First-principles data

Q: What does r2SCAN+rVV10 give for HfN (P63/mmc)?
A: The average DOS within approximately ±0.2 eV of the Fermi level is 0.244 states/eV per atom and the mean magnitude of the group velocity on the Fermi surface is 5.192 10⁵ m/s.